reaction [Cr(H2O)6]³⁺ + C2H4O7P2⁴⁻ = [Cr(C2H5O7P2)(OH)(H2O)3]⁻ + 2 H2O in water, ligand, in any protonation state: 1-hydroxyethane-1,1-diphosphonate / PBE0-D3(BJ)/SMD//B3LYP-D4 with no outer waters (remark: the same calculation in ωB97M-V/SMD missed its lab check; the method's mean absolute error on like measurements is 10.0 log units) / base-10 logarithm of the binding constant K at 25 °C: 55.0
fluorinated monoclinic ZrO2(-111), with 18.0 F per nm², ligand transfer F* + TiCl4 → Cl* + TiFCl3, which hands Cl to a top Zr atom (originally bonded to 5 F and 3 O; already with 1 Cl in place of as many F), 1.33 nm² cell / r2SCAN+rVV10 (remark: this method missed its lab check on barriers; the saddle may be that of another motion; the starting surface has a lower form; the surface is metastable, as it has a lower form) / ΔE‡ relative to the adsorbed state: 0.23 eV / E_TS − E_separated reactants: -0.26 eV / E_TS − E_intermediate for the reverse step: 0.15 eV
a-In-Ga-O (cation ratio In:Ga = 1:5), Ga atom (bonded to 5 O; 2.41 Å from the defect) at an O vacancy with two H 4.0 and 5.8 Å away (charge +2; as one H on metal and a hydroxyl; the missing O was bonded to 3 Ga; the metals nearest to the vacant site are Ga at 2.1 Å, Ga at 2.2 Å, Ga at 2.6 Å, Ga at 2.8 Å and Ga at 3.0 Å) / r2SCAN meta-GGA (remark: not checked against measurements; a learned potential made the glass; includes a lasting rearrangement of the glass; without the cell's charged background, about 0.2 eV higher per unit of positive charge; with the core hole its sign may differ) / initial-state Ga 1s core-level binding energy shift relative to the Ga average in the defect-free film: -0.14 eV / initial-state Ga 1s core-level binding energy shift relative to the same atom in the defect-free structure: -0.27 eV
Si(111) surface terminated by one H per top-layer Si, after replacement of 5.2 per nm² of the H by Cl, one impact of a neutral 25 eV Ar atom, normal incidence, aimed 0.1 Å from the highest Si atom, on a line passing 0.10 Å from an H 1.5 Å above the top and 0.10 Å from an Si at the top, slab at 0 K, depths below the host's highest atom, negative above it / r2SCAN molecular dynamics (remark: one trajectory, not a mean) / distance between the projectile and the closest atom at time 1.2 fs: 2.96 Å / distance between the projectile and the closest atom at time 7.1 fs: 2.32 Å / distance between the projectile and the closest atom at time 13 fs: 1.75 Å / distance between the projectile and the closest atom at time 19 fs: 1.34 Å / distance between the projectile and the closest atom at time 22.2 fs: 1.26 Å / distance between the projectile and the closest atom at time 26.2 fs: 1.90 Å
amorphous In-Ga-Zn oxide (In:Ga:Zn = 5:1:3), O atom (bonded to 3 In; 3.47 Å from the defect) at an O vacancy holding one H (charge -1; as H on metal; the missing O was bonded to 3 In and 1 Zn; nearest metals In at 1.6 Å, In at 2.0 Å, Zn at 2.1 Å, In at 2.7 Å and In at 3.4 Å) / r2SCAN meta-GGA (remark: not checked against measurements; a learned potential made the glass; it may ionize in a larger cell; metals trap two of the electrons, and in HSE06 such forms are almost never as stable as charge +1; without the cell's charged background, about 0.2 eV higher per unit of positive charge; with the core hole its sign may differ) / initial-state O 1s core-level binding energy shift relative to the O average in the defect-free film: -0.22 eV / initial-state O 1s core-level binding energy shift relative to the same atom in the defect-free structure: 0.04 eV
Ge(110), with one H on each top Ge atom, etch step (*Ge)(*GeH)2Ge• + BCl3(g) → (*Ge)(*GeH)2GeCl + BCl2(g) (the dangling bond taking Cl from BCl3), 1.36 nm² cell / RPBE//r2SCAN+rVV10 (remark: r2SCAN+rVV10 missed its lab check on barriers; semilocal DFT tends to lower or remove radicals' barriers; the product is barely a minimum) / reverse barrier from the adsorbed products: 0.01 eV
NH3* → NH2* + H* on Rh(211) already carrying 5.6 × 10¹⁴ Cl adatoms/cm², 1.07 nm² surface supercell / harmonic transition-state theory on optB88-vdW//rev-vdW-DF2 (remark: the same calculation in rev-vdW-DF2 missed its lab check on clean surfaces' barriers; the barrier may be too high, as the path starts above the reactants' lowest state; the layer rearranges into a higher form than its reference, and a lower one may exist; any barrier to entering the layer is left out) / decadic logarithm of the reactive sticking coefficient at 300 °C in the absence of blocking by the layer: -5.0
theta-Al2O3 (C2/m, monoclinic), diffusion of the S_{O}-V_{O} complex, path: the lowest for long-range travel along one line, charge 0 / r2SCAN meta-GGA (remark: not checked against measurements) / migration energy ΔE_m: 4.04 eV / pressure derivative of the migration barrier, dE_m/dP: 5.7 Å3 / strain derivative of the migration barrier for biaxial strain in the (001) plane (tensile positive): -193 meV/% / dE_m/dε (uniaxial stress ∥ [100], tensile ε > 0): -31 meV/%
NiCl2 (10-14) surface, ligand transfer Cl* + SiI(CH3)3 → I* + SiCl(CH3)3, which hands I to a top Ni atom (originally bonded to 5 Cl), surface unit cell of 1.44 nm² / r2SCAN+rVV10 / Bader charge of the reacting Ni at the TS: 1.03 e / Bader charge of the reacting Cl at the TS: -0.62 e / Bader charge of the reacting Si at the TS: 2.73 e / Bader charge of the reacting I at the TS: -0.46 e
HfO4Si (I41/amd, tetragonal), defect pair of F replacing O and Ti replacing Hf, charge -1, spin 1, about Cs symmetry, nucleus: Si with 4 O at 1.60 to 1.63 Å, 3.51 Å from the atom with the most spin / HSE06 hybrid DFT (remark: the isotropic part lacks core polarization) / ²⁹Si isotropic hyperfine coupling constant: -3.38 MHz / anisotropic ²⁹Si hyperfine constant b (A∥ = a + 2b): -0.36 MHz
OH on S's site in free-standing monolayer PdS2 (pentagonal) / HSE06 hybrid DFT (remark: such values missed their lab check) / trap level E_t − E_v (0/+): 0.31 eV / trap depth E_c − E_t (0/+): 1.87 eV / charge-state transition energy E(+1/0) on the absolute vacuum scale: -5.89 eV / trap level E_t − E_v (-/0): 1.38 eV / trap depth E_c − E_t (-/0): 0.81 eV / charge-state transition energy E(0/-1) on the absolute vacuum scale: -4.82 eV
amorphous In-Ga-Zn oxide (In:Ga:Zn = 1:4:1), Ga atom (bonded to 5 O; 1.97 Å from the defect) at an O vacancy (charge +2; the missing O was bonded to 1 In, 1 Ga and 1 Zn; nearest metals Ga at 2.0 Å, Zn at 2.3 Å, In at 2.8 Å, Ga at 3.1 Å and Zn at 3.1 Å) / HSE06 on r2SCAN geometries (remark: such values missed their lab check; a learned potential made the glass; includes a lasting rearrangement of the glass) / quadrupole interaction constant C_Q of the ⁷¹Ga nucleus: 22.6 MHz
TiSi (Pnma), free-standing 1.02 nm diameter [100] nanowire, 36 atoms per repeat, as Ti18Si18 / PBEsol on rescaled r2SCAN geometries (remark: this method missed its lab check on elements' work functions) / work function: 3.99 eV
hydroxylated rutile SnO2 (110) surface with terminal and bridging OH densities of 4.7 and 4.7 nm⁻² respectively, reaction OH* + phenol → OPh* + H2O (surface group's replacement), surface cell area 1.29 nm² / r2SCAN+rVV10 (remark: sensitive to the slab's thickness) / zero-point vibrational contribution to the activation energy out of the adsorbed precursor state: -0.09 eV / ΔZPE of the transition state relative to the separated reactants: -0.07 eV / change in zero-point energy on adsorption, before reaction: 0.02 eV / ZPE(separated products) − ZPE(separated reactants): -0.12 eV
Si dangling bond (backed by two Si and one Ge) with B in place of the Si near the interface of HfO2/SiO2 on Si0.75Ge0.25(001) strained to Si, 0.5 Å into Si0.75Ge0.25 from interface 1 (top (001) face of Si0.75Ge0.25, in contact with SiO2) / HSE06 hybrid DFT (remark: one site in one model; this method missed its lab check) / A_iso(11B) of the atom with the highest spin population, q = -1: 57.1 MHz
bilayer of GaSe-type GaInS2 (S-Ga-In-S from the bottom) on GaSe-type GaInS2 (S-In-Ga-S from the bottom) in AbbA BccB stacking, stacking listed bottom to top, anions in uppercase / HSE06 on r2SCAN+rVV10 geometries (remark: not checked against measurements) / computed bandgap: 2.50 eV
Si(001)/SiO2/HfO2 structure with lanthanum incorporated in the gate dielectric, Hf atom (bonded to 7 O at 1.99 to 2.30 Å; 1.3 Å into the amorphous HfO2 from the SiO2/HfO2 interface nearest the channel's lower face) in a stack / PBEsol ΔSCF on HSE06 geometries (remark: atoms' shifts narrowly missed their lab check; one small model of the interface; a final state kept from drawing electrons into an empty level; the frozen core made Hf's shifts 21% too large in test molecules) / Hf 4f core-electron binding energy shift (ΔCEBE), with the a-HfO2 interior average set to zero: 0.39 eV / Hf 4f binding-energy shift in the initial-state approximation, referenced to the mean line inside the amorphous HfO2 layer: 0.35 eV / Hf 4f binding-energy shift due to final-state effects (reference: average line inside the amorphous HfO2 film): 0.04 eV
the gas-phase dissociative ionization e⁻ + ScH(NMe2)2 → ScH(NMe2) + NMe2⁺ (rearranged) + 2 e⁻ / PBE0-D3(BJ)//ωB97X-D3(BJ) (remark: not checked against measurements) / 0 K thermochemical limit for the reaction: 9.61 eV
α-quartz O2Si, Re replacing Si, charge +2, spin 1/2, about C2 symmetry, nucleus: Si with 4 O at 1.58 to 1.73 Å, 3.28 Å from the atom with the most spin, mean of 2 alike / HSE06 hybrid DFT / net spin within the atom's Voronoi cell: 0.003 electrons / p contribution to the site's PAW-sphere spin magnetisation: 0.001 electrons / d-orbital spin population in the atom's PAW sphere: 0.001 electrons
amorphous Ga-Zn oxide (Ga:Zn = 1:1), O atom (of a hydroxyl; neighbours Ga at 1.85 Å (which has 4 O), Zn at 1.97 Å (4 O); H at 0.971 Å; 0.97 Å from the defect) at interstitial H (charge +1; as a hydroxyl; nearest metals Ga at 2.4 Å, Zn at 2.6 Å, Ga at 2.7 Å, Zn at 2.9 Å and Ga at 3.1 Å) / r2SCAN with half a core hole (remark: such values missed their lab check; a learned potential made the glass) / O K-edge XANES onset shift (same atom, with defect minus without): 2.26 eV / shift in the center of gravity of the O K-edge absorption relative to the same atom without the defect: 1.13 eV
a-In-Ga-O (cation ratio In:Ga = 3:1), O atom (bonded to 3 In at 2.07 to 2.14 Å) (the lower in coupling of 2 such), quenched, defect-free, sample ID 5 / r2SCAN meta-GGA (remark: such values missed their lab check; a learned potential made the glass) / ¹⁷O quadrupole coupling C_Q (eQV_zz/h): 3.04 MHz / quadrupole asymmetry parameter η: 0.69
the reaction SiH3Cl* → SiH2Cl* + H* on Si-terminated tetragonal WSi2(112) precovered with 12.9 O per nm², 1.24 nm² cell / r2SCAN+rVV10//rev-vdW-DF2 (remark: the same calculation in rev-vdW-DF2 missed its lab check on clean surfaces' barriers; the surface itself rearranges; may include a further rebuilding of the surface) / reverse barrier height, E_b,rev, from products at infinite separation on the surface: 1.50 eV / E_TS relative to the gas-phase reactant: 0.70 eV
amorphous Ga-Zn oxide (Ga:Zn = 1:5), O atom (bonded to 4 Zn at 1.91 to 2.12 Å), defect-free, quenched sample 4 / HSE06 on r2SCAN geometries (remark: such values missed their lab check; a learned potential made the glass; the sign means little, as η is near 1) / ¹⁷O quadrupole coupling C_Q (eQV_zz/h): 1.59 MHz
the reaction Al(N(CH3)2)2(Cp)* → Al(N(CH3)2)2* + (Cp)* on Al-terminated NiAl(100) / harmonic transition-state theory on optB88-vdW//rev-vdW-DF2 (remark: the same calculation in rev-vdW-DF2 missed its lab check on barriers) / log10(k_rev/s⁻¹) at 300 °C, per site at unit coverages: 2.2 / log10 of the reaction probability per gas-surface collision at 300 °C: 0.0
PtSi (Pnma, orthorhombic), free-standing (001) slab, 1.79 nm thick,, 24 atomic planes, both surfaces ending in Si 0.66 Å above the adjacent Pt plane as cut, current in the [010] direction at 300 K, from atomic-sphere projections / r2SCAN meta-GGA / G_layer/G_total (ballistic, layer 1 from the top, Si): 4.2 % / G_layer/G_total (ballistic, layer 2 from the top, Pt): 7.7 % / G_layer/G_total (ballistic, layer 3 from the top, Pt): 6.3 % / G_layer/G_total (ballistic, layer 4 from the top, Si): 1.9 % / G_layer/G_total (ballistic, layer 5 from the top, Si): 1.6 % / G_layer/G_total (ballistic, layer 6 from the top, Pt): 6.1 %
α-Ga2O3 (R-3c), Mg on Ga's site, charge +1, no free-carrier scattering, averaged over directions / HSE06 (partly with r2SCAN force constants) + T-matrix and Boltzmann transport (remark: the same calculation in r2SCAN missed its lab check on dopants that give free carriers; the defect's scattering is probably a little low) / κ_lat(300 K) at a defect concentration of 1×10¹⁷ cm⁻³: 14.7 W/m·K / 300 K lattice thermal conductivity at a defect density of 1E18 cm-3: 14.7 W/m·K / lattice thermal conductivity at room temperature for a defect concentration of 1 × 10¹⁹ cm⁻³: 14.4 W/m·K / 300 K lattice thermal conductivity at a defect density of 1E20 cm-3: 12.6 W/m·K / κ_ph (T = 300 K, n_def = 1 × 10²¹ cm⁻³): 7.31 W/m·K
Hf (P63/mmc, hexagonal), Ag_Hf at the (0001) I2 stacking fault / r2SCAN meta-GGA (remark: not checked against measurements) / segregation energy at the site closest to the fault plane (negative = bound): -0.258 eV
polar o-ZrO2 with 12.5% of the cations replaced by Ho and 3.12% of the O sites left vacant as compensation, fully relaxed, one Zr28Ho4O62 special quasirandom structure (SQS), single-domain, x_1 along the long axis and x_3 along P, with P referenced to fluorite / r2SCAN+rVV10 (remark: not checked against measurements; a more distorted form of the stress-free polar phase is lower) / piezoelectric strain constant d33: -2.1 pm/V / piezoelectric strain constant d31: 1.1 pm/V / piezoelectric strain constant d32: -3.3 pm/V / piezoelectric strain constant d15: 0.4 pm/V / piezoelectric strain constant d24: 11.1 pm/V / d33,f piezo coefficient of a clamped thin film (c-axis direction): -2.86 pm/V
hydroxylated m-HfO2(001) surface at a bridging OH coverage of 7.6 nm⁻², gain peak (mostly the O-H stretch of weakly hydrogen-bonded OH bonded to two Hf; the higher in wavenumber of 2 such) in the infrared difference spectrum (after less before, reacting groups only, field normal to the surface, 20 cm-1 line width) of the step O-H* + (O)2HfCl2* → (O)3HfCl* + HCl (earlier: HfCl4 binds at O-H and loses Cl as HCl, then the grafted group loses Cl as HCl to another O-H; one surface proton had also moved), 1.1 nm² supercell / r2SCAN+rVV10 (remark: such values missed their lab check in r2SCAN+rVV10; the product may have lower forms) / harmonic frequency: 3722 1/cm
EtCp loss from adsorbed Al(N(CH3)2)(EtCp) to give Al(N(CH3)2)* + EtCp* on Al/Co-terminated CoAl(110) / harmonic transition-state theory on rev-vdW-DF2 (remark: this method missed its lab check on barriers; an adsorbate's ring lies on the surface, and has nearly left its metal; the program warned about an electronic state) / base-10 logarithm of the forward reaction rate constant in s⁻¹ at 200 °C: 9.4 / base-10 logarithm of the forward reaction rate constant in s⁻¹ at 300 °C: 10.2 / base-10 logarithm of the forward reaction rate constant in s⁻¹ at 400 °C: 10.8
SiH3N(CH3)2* → SiH2N(CH3)2* + H* on Co/Si-terminated CoSi(100) with 3.4 preadsorbed CO per nm², 1.17 nm² surface supercell / rev-vdW-DF2 / transition-state Si–H bond length for the bond being broken: 2.35 Å / magnitude of the imaginary frequency at the transition state in the rigid-slab approximation: 356 1/cm / net Bader charge of the adsorbate at the transition state: -0.15 e / E_ZPE(TS) − E_ZPE(IS): -0.06 eV
bare AlN (10-10) substrate, surface Al atom (bonded to 3 N, and to F of the adsorbate; 0.1 Å below the adsorbate-free surface's top heavy atom) beside reacted hexafluoroacetylacetone (enol) (split into C5H2F5O2 (on Al and N) and F (on Al)), at a coverage of 1.08/nm² / r2SCAN+rVV10 (remark: other products may be lower) / shortest Al–N bond: 1.78 Å / length of the longest aluminum–nitrogen bond: 1.89 Å / interatomic distance of the Al-F bond (substrate to adsorbate): 2.06 Å